{"compound": "InSn", "space_group": "Pm-3m, No. 221", "method": "HSE06 hybrid DFT", "calculated band gap [eV]": 0.00, "experiment": "InSn (phase not stated): band gap 0 eV (a metal, no gap)"}
{"compound": "Li7Ni", "space_group": "Fm-3m, No. 225", "method": "OFR2", "mean atomic volume [A^3/atom]": 15.8}